First-principles data

| Crystal | System | Theory | Remark | Result |
|---|---|---|---|---|
| isolated neutral Ne–Pb atom pair | lowest state found, referenced to the free atoms | scalar-relativistic ωB97M-V | not checked against measurements; lacks spin-orbit coupling, which matters here | energy relative to the separated atoms at R = 1.5 Å 12.22 eV; energy relative to the separated atoms at R = 1.6 Å 8.041 eV; energy relative to the separated atoms at R = 1.8 Å 3.527 eV; energy relative to the separated atoms at R = 2 Å 1.548 eV; energy relative to the separated atoms at R = 2.2 Å 0.661 eV; energy relative to the separated atoms at R = 2.4 Å 0.264 eV |
| isolated neutral C–Kr atom pair | lowest state found, referenced to the free atoms | scalar-relativistic r2SCAN | not checked against measurements | energy relative to the separated atoms at R = 1.5 Å 4.213 eV; energy relative to the separated atoms at R = 1.6 Å 2.633 eV; energy relative to the separated atoms at R = 1.8 Å 0.957 eV; energy relative to the separated atoms at R = 2 Å 0.241 eV; energy relative to the separated atoms at R = 2.2 Å -0.045 eV; energy relative to the separated atoms at R = 2.4 Å -0.131 eV |
| isolated neutral V–Kr atom pair | lowest state found, referenced to the free atoms | scalar-relativistic MP2 | not checked against measurements | energy relative to the separated atoms at R = 2.8 Å 0.060 eV; energy relative to the separated atoms at R = 3 Å 0.023 eV |
| isolated neutral Kr–Cs atom pair | lowest state found, referenced to the free atoms | scalar-relativistic CCSD(T) | not checked against measurements | energy relative to the separated atoms at R = 1.5 Å 51.59 eV; energy relative to the separated atoms at R = 1.6 Å 38.23 eV; energy relative to the separated atoms at R = 1.8 Å 21.25 eV; energy relative to the separated atoms at R = 2 Å 11.83 eV; energy relative to the separated atoms at R = 2.2 Å 6.525 eV; energy relative to the separated atoms at R = 2.4 Å 3.543 eV |
| an isolated pair of neutral C and I atoms | lowest electronic state found, relative to the separate atoms | scalar-relativistic PBE0 | not checked against measurements | energy relative to the separated atoms at R = 1.8 Å -2.524 eV; energy relative to the separated atoms at R = 2 Å -3.107 eV |
| isolated neutral Rb–Ba atom pair | lowest state found, referenced to the free atoms | scalar-relativistic r2SCAN | not checked against measurements | energy relative to the separated atoms at R = 1.4 Å 68.50 eV; energy relative to the separated atoms at R = 1.5 Å 49.62 eV; energy relative to the separated atoms at R = 1.6 Å 36.11 eV; energy relative to the separated atoms at R = 1.8 Å 19.41 eV; energy relative to the separated atoms at R = 2 Å 10.71 eV; energy relative to the separated atoms at R = 2.2 Å 5.935 eV |
| an isolated pair of neutral Li and Ar atoms | lowest electronic state found, relative to the separate atoms | scalar-relativistic MP2 | not checked against measurements | energy relative to the separated atoms at R = 3.25 Å 0.063 eV |
| an isolated pair of neutral Y and Rh atoms | lowest electronic state found, relative to the separate atoms | scalar-relativistic MP2 | not checked against measurements; less sure, as one determinant describes the pair poorly; far from CCSD(T), as second order isn't enough | energy relative to the separated atoms at R = 1.5 Å 8.435 eV; energy relative to the separated atoms at R = 1.6 Å 1.709 eV |
| an isolated pair of neutral Zr atoms | lowest electronic state found, relative to the separate atoms | scalar-relativistic PBE0 | not checked against measurements; the basis may hold a barely bound electron too tightly | energy relative to the separated atoms at R = 0.35 Å 6588.7 eV |
| isolated neutral Mn–W atom pair | lowest state found, referenced to the free atoms | scalar-relativistic ωB97M-V | not checked against measurements; lacks spin-orbit coupling, which matters here | energy relative to the separated atoms at R = 1 Å 122.7 eV; energy relative to the separated atoms at R = 1.1 Å 71.11 eV; energy relative to the separated atoms at R = 1.2 Å 40.67 eV; energy relative to the separated atoms at R = 1.3 Å 22.68 eV; energy relative to the separated atoms at R = 1.4 Å 12.41 eV; energy relative to the separated atoms at R = 1.5 Å 6.831 eV |
| isolated neutral Cd–Hg atom pair | lowest state found, referenced to the free atoms | scalar-relativistic r2SCAN | not checked against measurements | energy relative to the separated atoms at R = 0.4 Å 8444.6 eV; energy relative to the separated atoms at R = 0.45 Å 5892.0 eV; energy relative to the separated atoms at R = 0.5 Å 4248.8 eV; energy relative to the separated atoms at R = 0.6 Å 2371.0 eV; energy relative to the separated atoms at R = 0.7 Å 1370.9 eV; energy relative to the separated atoms at R = 0.8 Å 814.1 eV |
| isolated neutral Rb–La atom pair | lowest state found, referenced to the free atoms | scalar-relativistic LDA | not checked against measurements | energy relative to the separated atoms at R = 1.4 Å 59.96 eV; energy relative to the separated atoms at R = 1.5 Å 41.85 eV; energy relative to the separated atoms at R = 1.6 Å 29.45 eV; energy relative to the separated atoms at R = 1.8 Å 14.69 eV; energy relative to the separated atoms at R = 2 Å 7.028 eV; energy relative to the separated atoms at R = 2.2 Å 3.049 eV |
| an isolated pair of neutral Zn and Ge atoms | lowest electronic state found, relative to the separate atoms | scalar-relativistic Hartree-Fock | not checked against measurements | energy relative to the separated atoms at R = 2 Å 1.123 eV; energy relative to the separated atoms at R = 2.2 Å 0.175 eV |
| isolated neutral Nb–Cd atom pair | lowest state found, referenced to the free atoms | scalar-relativistic r2SCAN | not checked against measurements | energy relative to the separated atoms at R = 0.7 Å 969.8 eV; energy relative to the separated atoms at R = 0.8 Å 571.5 eV; energy relative to the separated atoms at R = 0.9 Å 345.3 eV; energy relative to the separated atoms at R = 1 Å 216.4 eV; energy relative to the separated atoms at R = 1.1 Å 140.0 eV; energy relative to the separated atoms at R = 1.2 Å 92.81 eV |
| isolated neutral Ar–Os atom pair | lowest state found, referenced to the free atoms | scalar-relativistic MP2 | not checked against measurements; lacks spin-orbit coupling, which matters here | energy relative to the separated atoms at R = 1 Å 139.2 eV; energy relative to the separated atoms at R = 1.1 Å 87.58 eV; energy relative to the separated atoms at R = 1.2 Å 56.30 eV; energy relative to the separated atoms at R = 1.3 Å 36.68 eV; energy relative to the separated atoms at R = 1.4 Å 24.11 eV; energy relative to the separated atoms at R = 1.5 Å 16.00 eV |
| isolated neutral Sr–Cs atom pair | lowest state found, referenced to the free atoms | scalar-relativistic CCSD(T) | not checked against measurements | energy relative to the separated atoms at R = 1 Å 279.8 eV; energy relative to the separated atoms at R = 1.1 Å 196.4 eV; energy relative to the separated atoms at R = 1.2 Å 140.3 eV; energy relative to the separated atoms at R = 1.3 Å 101.0 eV; energy relative to the separated atoms at R = 1.4 Å 73.45 eV; energy relative to the separated atoms at R = 1.5 Å 53.70 eV |